First-principles data

formula  space group  system  theory  remark  result
CsYCdSe3  Cmcm  Li replacing Cd  r2SCAN+rVV10 with HSE06 band edges  further charges may be stable  zero-phonon line (ZPL) for electron capture at q = 0 2.61 eV; E_rel (e⁻ capture at q = 0) 0.87 eV; average phonon energy ⟨ħω⟩ for electron trapping at a defect of charge 0 17 meV; lower bound on the Huang–Rhys factor S for electron capture in charge state 0 49.8; classical barrier height Eb for radiationless electron capture at defect charge 0 0.88 eV; luminescence peak if a centre of charge 0 captures an electron radiatively 1.75 eV
LaPt2In7(101) surface  I4/mmm  top layer half a plane of In, then In and In  r²SCAN  -  shift of the outer In atoms toward the vacuum, relative to the slab midplane 0.08 Å
Cu2ZnSiSe3S(110) surface  Cm  top layer half a plane of Se, then Zn, from the bulk band edges  r²SCAN  -  electron affinity χ 4.09 eV
rutile titanium dioxide  -  Ga replacing Ti next to Mg replacing Ti  HSE06  sensitive to the host's soft mode; shallow levels aren't counted  most negative stable charge state -3 e
Mg2CdZnS4  I-42m  Ce replacing Cd  r2SCAN with HSE06 band edges  further charges may be stable  zero-phonon line (ZPL) for electron capture at q = +2 3.27 eV; E_rel (e⁻ capture at q = +2) 0.31 eV; average phonon energy ⟨ħω⟩ for electron trapping at a defect of charge +2 38 meV; lower bound on the Huang–Rhys factor S for electron capture in charge state +2 8.1; classical barrier height Eb for radiationless electron capture at defect charge +2 7.05 eV; luminescence peak if a centre of charge +2 captures an electron radiatively 2.96 eV
MgZn2Se3  Cc  Al replacing Mg, under the most favorable growth conditions for the defect  r2SCAN with HSE06 band edges  -  defect formation energy E^f for a mid-gap Fermi level -0.38 eV
Mg5Ta3N8  R-3m  -  r²SCAN  -  mean atomic volume 10.4 Å^3/atom
monoclinic zirconia  -  N replacing O next to Sc replacing Zr  HSE06  N_O–Sc_Zr(+4) may not be converged; the host may rearrange around N_O–Sc_Zr(+3)  transition level ε(3+/4+) measured from the VBM 1.20 eV; transition level ε(3+/4+) measured down from the CBM 4.01 eV
Ba4RhSbO8  Cmmm  O interstitial, under the most favorable growth conditions for the defect  r2SCAN with HSE06 band edges  further charges may be stable  E_f(q = 0, EF = E_VBM) 1.96 eV; E_f(q = -1, EF = E_VBM) 3.87 eV; E_f(q = -2, EF = E_VBM) 5.64 eV
Ca2Al3Si4(101) surface  Cmc21  top layer half a plane of Ca, then Si and, on the other side, top layer half a plane of Ca, then Ca and Al2Si2  r²SCAN  -  mean E_surf 0.74 J m⁻²; mean direction-averaged surface stress (tensile positive) 1.3 N/m
Mn2Ga5(100) surface  P4/mbm  top layer half a plane of Ga, then Ga and Mn  r²SCAN  -  average surface stress (fxx + fyy)/2 (positive in tension) 1.1 N/m
Sr6Sc2Al4O15  C2  Zr on Sc's site  DD-RSH-CAM  -  transition level ε(1−/1+) measured from the VBM 6.51 eV; transition level ε(1−/1+) measured down from the CBM 0.95 eV